SbO2 [Pnna, No. 52] by DFT-r2SCAN → ΔEf -1.5 eV atom⁻¹ [expt.: Sb2O4 (phase not stated): formation enthalpy -907.5 kJ/mol (298 K)]
LiCu2Ge [Fm-3m, No. 225] by DFT-r2SCAN → ΔEf -0.2 eV atom⁻¹